DFT results

crystal  symmetry  system  functional  remark  result  experiment
rhombohedral Ga2In2N3Sb  R3m  -  DFT-PBEsol  without LO-TO splitting  highest phonon wavenumber at q = 0 (without LO–TO splitting) 603 cm⁻¹  -
V2SnWS8  Pmm2  -  r²SCAN+D3(BJ)  -  volume 18.9 A^3/atom  -
Zr2CS  R3m  -  DFT-r2SCAN  doubtful: the average over energy may be far from the value at the Fermi level itself, and can even change the other way  DOS within ~0.2 eV of EF 0.116 states/eV per atom  -
TiTaNb  I4mm  -  DFT-r2SCAN  -  heat of formation 0.07 eV per atom  -
cubic AlBiNb6  Pm-3  in the unit cell of Nb6InBi  DFT-PBEsol  -  mean distance to the closest neighbouring atom 2.643 Å; average distance from the Al site to its 12 nearest neighbors 2.933 Å  -
rhombohedral LiO6Sc2Ta  R3  ε_biax = +0.75% in the (0001) plane  r²SCAN+D3(BJ)  -  volume 11.5 A^3/atom  -
gamma-Mg2O4Si  -  ε_biax = +1% in the (110) plane  SCAN+rVV10  -  computed smallest direct gap 5.819 eV  unstrained Mg2O4Si (forsterite, Pnma): band gap 7.8 eV
trigonal As2Cu2Y  P-3m1  -  PET-OMat-S (machine-learned potential)  -  frequency of the lowest Γ-point optical mode (negative values denote imaginary frequencies) 72.24 cm⁻¹  -